Computed values

[HISS] Ti5Ta (#189) (remark: doubtful: the cell is unstable against strain in DFT): c44 = 57.28 GPa, νH = 0.346, longitudinal sound velocity vl (polycrystalline) = 5.658 km/s, aggregate shear-wave velocity VS = 2.748 km/s, Debye temperature ΘD from the average sound velocity = 355.2 K
[GGA-PBEsol] Cu2ZnSiS2Te2 (C2), +1.5% biaxial strain in the (001) plane, other dimensions held: minimum optical phonon frequency ω_min at the Γ point (imaginary modes negative) = 66.12 1/cm
[PBEsol+D3] Mg2Al (#194): calculated band gap = 0.00 eV
[r2SCAN meta-GGA] YScGe2O7 (C2): electron band mass = 0.48 m0
[GGA-PBEsol] MgHgGe2As4 (#82), -1.2% uniaxial strain along [001]: volume = 24.7 Å³/atom
[rVV10] Zr2Sn3S4Se6 (#156): minimum optical phonon frequency ω_min at the Γ point (imaginary modes negative) = 13.22 1/cm
[GGA-PBEsol] BaCaO4 (C2/m): calculated band gap = 2.44 eV
[r2SCAN+SOC] Ti3PtN (#47): calculated band gap = 0.00 eV
[r2SCAN meta-GGA] FeMnO3 (R-3): minimum optical phonon frequency ω_min at the Γ point (imaginary modes negative) = 92.00 1/cm
[r2SCAN meta-GGA] Tl2ZnSiTe4 (#121): ΔHf = -0.36 eV/atom
[HSE06 hybrid DFT] Tl2BaCd2O4 (#12): crystal density = 7.379 g/cm3, mean nearest-neighbor separation = 2.295 Å, cell length a = 12.90 Å, b lattice parameter = 3.925 Å, unit-cell edge length c = 9.481 Å, lattice parameter β (conventional cell) = 128.5 °
[DFT-LDA] Cs2NaGaH6 (#225): ΔHf = -0.30 eV/atom
[HSE06 hybrid DFT] NaSnH (#11): ΔHf = -0.11 eV/atom
[PET-MAD-S 1.6 (machine-learned potential)] Ba6SrCa2Zn3 (#35) (remark: without LO-TO splitting): highest Γ-point phonon frequency = 133 1/cm
[r2SCAN meta-GGA] GaNbO4 (#12), +1.5% biaxial strain in the (001) plane, other dimensions held: static relative permittivity = 17.5
[mBEEF] Ga2AlN3 (#44), +2% biaxial strain in the (001) plane: volume = 11.2 Å³/atom